DFT results

- Cs2Au3Zn3 [R-3m]: r²SCAN density 7.51 g/cm³, energy above competing phases 23 meV/atom, cohesive energy 2.26 eV/atom, states at Fermi level 0.28 per eV per atom
- Pa2Fe3Co [P63/mmc]: r²SCAN density 12.29 g/cm³, energy above competing phases 29 meV/atom, cohesive energy 5.31 eV/atom, states at Fermi level 1.08 per eV per atom
- NOF (nitrosyl fluoride) [Pnma, #62]: r2SCAN+rVV10 density 2.08 g/cm³, energy above competing phases -11 meV/atom, cohesive energy 3.35 eV/atom; vs measured: NOF (solid): density 1.719 g/cm³
- AgAsS2 [R-3]: r2SCAN+rVV10 density 4.82 g/cm³, cohesive energy 3.27 eV/atom; vs measured: density 4.77 g/cm³ (trechmannite, synthetic, X-ray density)
- NaLaAl4Si4 [P2/m, #10]: r²SCAN density 2.94 g/cm³, energy above competing phases 7 meV/atom, cohesive energy 4.08 eV/atom, states at Fermi level 0.09 per eV per atom
- Sr3N [R-3c, #167]: r²SCAN density 3.05 g/cm³, energy above competing phases 19 meV/atom, cohesive energy 3.04 eV/atom, states at Fermi level 0.64 per eV per atom
- FeCoGe4 [Cmmm, #65]: r²SCAN density 6.76 g/cm³, energy above competing phases 191 meV/atom, cohesive energy 4.04 eV/atom, states at Fermi level 0.20 per eV per atom
- LiBa6ScTe4S6 [P-3]: r2SCAN+rVV10 density 4.84 g/cm³, energy above competing phases 26 meV/atom, cohesive energy 4.64 eV/atom
- KNbS2 [P63/mmc, #194]: r2SCAN+rVV10 density 4.09 g/cm³, energy above competing phases 5 meV/atom, cohesive energy 4.88 eV/atom
- BaPtSb [P-6m2, #187]: r2SCAN+rVV10 density 8.55 g/cm³, energy above competing phases -53 meV/atom, cohesive energy 4.76 eV/atom, states at Fermi level 0.61 per eV per atom
- Cs4Cu6O5 [P31m, #157]: r2SCAN+U density 4.63 g/cm³, energy above competing phases 9 meV/atom
- CaCoH3 [Pm-3m, #221]: r²SCAN density 3.82 g/cm³, energy above competing phases 31 meV/atom
- BiScS3 [Pnma, #62]: r²SCAN density 5.16 g/cm³, energy above competing phases 26 meV/atom, cohesive energy 4.32 eV/atom
- zinc-blende germanium carbide, without spin polarization: r²SCAN density 5.87 g/cm³, cohesive energy 5.36 eV/atom
- 4H-carborundum: r2SCAN+rVV10 density 3.23 g/cm³, energy above competing phases -323 meV/atom, cohesive energy 6.59 eV/atom; vs measured: density 3.2 g/cm³ (4H); SiC (zinc blende, F-43m): cohesive energy 1185 kJ/mol
- WPtP [Pnma]: GGA-PBEsol density 15.82 g/cm³, energy above competing phases 307 meV/atom, states at Fermi level 0.51 per eV per atom
- Cu2BeGe2Si3As8 [P-4]: HSE06 density 4.84 g/cm³, energy above competing phases 27 meV/atom
- (SF3)(BF4) [P3]: r2SCAN+rVV10 density 2.44 g/cm³, energy above competing phases 16 meV/atom, cohesive energy 4.07 eV/atom
- Ta2V3Si [P63/mmc]: r²SCAN density 10.32 g/cm³, energy above competing phases 36 meV/atom, cohesive energy 6.14 eV/atom, states at Fermi level 0.90 per eV per atom
- Li2CaTe2 [P-3m1, #164], without spin polarization: r²SCAN density 3.84 g/cm³, cohesive energy 3.44 eV/atom
- LaInN2 [R-3m, #166]: r²SCAN density 7.61 g/cm³, energy above competing phases 103 meV/atom, cohesive energy 4.69 eV/atom
- BaW6Br11Cl3 [R3]: r²SCAN density 5.49 g/cm³, energy above competing phases 3 meV/atom, cohesive energy 4.21 eV/atom
- V2SiO4 [Imma, #74]: r2SCAN+U density 4.50 g/cm³
- Sc3TeSe [P21/m, #11]: r²SCAN density 4.78 g/cm³, energy above competing phases 79 meV/atom, cohesive energy 4.58 eV/atom, states at Fermi level 0.45 per eV per atom
- CdTa2N4 [Fd-3m, #227]: r²SCAN density 9.84 g/cm³, energy above competing phases 79 meV/atom, cohesive energy 6.06 eV/atom
- MnTiO3 (manganese metatitanate) [R3c, #161]: r2SCAN+U density 4.65 g/cm³, energy above competing phases 37 meV/atom; vs measured: density 4.68 g/cm³ (LiNbO3 structure (MnTiO3-II))
- Ta5Sb3As [Cm, #8]: r2SCAN+rVV10 density 12.35 g/cm³, energy above competing phases 3 meV/atom, cohesive energy 6.22 eV/atom, states at Fermi level 0.35 per eV per atom
- Ag3VTe4 [P-43m, #215]: r2SCAN+rVV10 density 5.83 g/cm³, energy above competing phases 105 meV/atom, cohesive energy 3.20 eV/atom
- YTaB4 [P6/mmm, #191]: r²SCAN density 8.39 g/cm³, cohesive energy 6.93 eV/atom, states at Fermi level 0.148 per eV per atom
- Si3Se5S [P42/m, #84]: r²SCAN density 2.34 g/cm³, energy above competing phases 27 meV/atom, cohesive energy 3.83 eV/atom
- GeSe2 (germanium(IV) selenide) [Ibam, #72]: r2SCAN+D4 density 4.31 g/cm³, energy above competing phases 37 meV/atom; vs measured: GeSe2 (amorphous): density 4.22 g/cm³
- Mn4Al3Si5 [P2, #3]: r²SCAN density 5.02 g/cm³, energy above competing phases 87 meV/atom, cohesive energy 4.13 eV/atom, states at Fermi level 0.16 per eV per atom